Computed values

hydroxylated monoclinic HfO2(-111), with 2.3 terminal OH and 2.3 bridging OH per nm², C atom (in C5H12CuSi; bonded to 2 H, C and Cu) of the adsorbed product of the step O-H* + Cu(hfac)(vtms) → O-Cu(vtms)* + Hhfac (vtms = vinyltrimethylsilane), coverage 0.76 per nm²; HSE06 ΔSCF on r2SCAN+rVV10 geometries (remark: not checked against measurements; the product may have lower forms); core-level C 1s binding-energy shift (relative to C bonded to 2 H, C and Cu in gaseous Cu(hfac)(vtms)) -0.81 eV
(101)-oriented α-cristobalite SiO2 with surface concentrations of 2.4 × 10¹⁴ OSi(CH3)3/cm² and 2.4 × 10¹⁴ OH/cm², C atom (in a molecule with no bond to the surface; bonded to H and 2 C) of intact adsorbed 2,2,6,6-tetramethyl-3,5-heptanedione (enol), coverage 0.61 per nm²; PBEsol ΔSCF on r2SCAN+rVV10 geometries (remark: not checked against measurements; one of several forms of this termination); core-level C 1s binding-energy shift (relative to C bonded to H and 2 C in gaseous Hthd) -0.10 eV